DFT results

1. TaGaO4 [Pnc2], neutral gallium on the tantalum site (Ga(Ta)), 24-atom cell, from the pure elements: r2SCAN formation energy E_f 8.1 eV
2. kesterite-type SnZnCu2S4, silicon substitutional on zinc (Si(Zn)), 1 in 4: PET-OMat-S (machine-learned potential) ΔE_sub 1.9 eV
3. B6As5Sb [Pm], neutral arsenic vacancy (V(As)) (site 1 of 5), 48-atom cell, from the pure elements: r2SCAN formation energy E_f 5.7 eV
4. Bi3AsS3 [P2_1/m], (010) face, 10.3 Å film: TASK (remark: doubtful) computed energy gap 0.5 eV
5. HgBeS2 [I-42d], (110) face, 5.8 Å film: HSE06 electron affinity (EA) 3.6 eV
6. KBPO4F [Cc]: DD-r2SCANH computed maximum bandgap in the neighbourhood of the Fermi energy 11.10 eV, computed gap between the highest occupied and lowest unoccupied levels 11.10 eV
7. Ge3SiC [Cm], nitrogen substitutional on carbon (N(C)) (next to 3 Ge and 1 Si), 1 in 6: r2SCAN mean density of states in a window of roughly ±0.4 eV centred on EF 0.100 states/eV per atom
8. Hg3TeSe2 [Cmc21]: r2SCAN bulk elastic modulus 46 GPa
9. Mn3B2 [P4/mbm]: PBEsol elastic constant C13 220.0 GPa, elastic constant C33 392.0 GPa, elastic constant C44 231.6 GPa, largest atomic spin magnetic moment 1.347 μB, Poisson's ratio from the Hill-averaged bulk and shear moduli 0.252, polycrystalline longitudinal sound velocity 8.441 km/s
10. CuLaBaO4 [I4mm], cadmium substitutional on copper (Cd(Cu)), 1 in 5: r2SCAN+SOC (remark: doubtful: the average over energy may be far from the value at the Fermi level itself, and can even change the other way) mean density of states in a window of roughly ±0.4 eV centred on EF 0.265 states/eV per atom
11. Ru3Mo [P6_3/mmc]: PBEsol mean density of states in a window of roughly ±0.4 eV centred on EF 0.963 states/eV per atom, G_VRH 181.4 GPa, VRH Young's modulus 459.6 GPa, elastic constant C11 553.0 GPa, elastic constant C12 219.5 GPa, elastic constant C13 195.4 GPa
12. Ga2AuPtLa [P4/nmm], (110) face, 6.6 Å film: r2SCAN mean density of states in a window of roughly ±0.2 eV centred on EF 0.662 states/eV per atom
13. Ti [P6/mmm]: PBEsol mean density of states in a window of roughly ±0.4 eV centred on EF 1.143 states/eV per atom
14. HgCd2SeTe2 [Cm], (010) face, 4.5 Å film: r2SCAN valence band maximum below the vacuum level 5.6 eV
15. MoTa2ZrSi2 [Fmm2]: PBEsol mean density of states in a window of roughly ±0.4 eV centred on EF 0.693 states/eV per atom
16. Pd2CoTi3 [P4/mmm], (101) face, 10.8 Å film: PBEsol mean density of states in a window of roughly ±0.2 eV centred on EF 1.262 states/eV per atom, largest atomic spin magnetic moment 0.000 μB
17. CaPtGeSi2 [I4mm]: MACE-MPA-0 (machine-learned potential) (remark: without LO-TO splitting) highest phonon wavenumber at q = 0 (without LO–TO splitting) 318 cm^-1
18. FrSeO2F [P2_1/m], (010) face, 13.2 Å film: sX-LDA computed direct gap Eg,dir 4.860 eV
19. AsP [P2/m], isolated sheet, 2 layers: rVV10 valence band maximum below the vacuum level 5.3 eV
20. Si11Ge [C2]: DD-RSH-CAM computed energy gap 1.3 eV
21. tetragonal perovskite NbSrO3 [I4/mcm], (100) face, 5.7 Å film: HSE06 (remark: doubtful: it includes the strain energy of another functional's geometry) surface formation energy 1.3 J m-2
22. BiPdCa, (110) surface slab, about 7 Å thick, with Sr for the outermost Ca: PBEsol vacuum work function 3.3 eV
23. Pt2Fe3 [I4/mmm], (101) face, 7.9 Å film: TM mean density of states in a window of roughly ±0.2 eV centred on EF 0.846 states/eV per atom, spin polarisation of the electronic states near the Fermi level -58.86 %, largest atomic spin magnetic moment 3.151 μB
24. Fe3MgC [Pm-3m]: MS1 (remark: doubtful: the run may have ended in a false, metastable or unconverged electronic or spin state) mean density of states in a window of roughly ±0.4 eV centred on EF 0.418 states/eV per atom, spin polarisation of the electronic states near the Fermi level 27.63 %, largest atomic spin magnetic moment 0.867 μB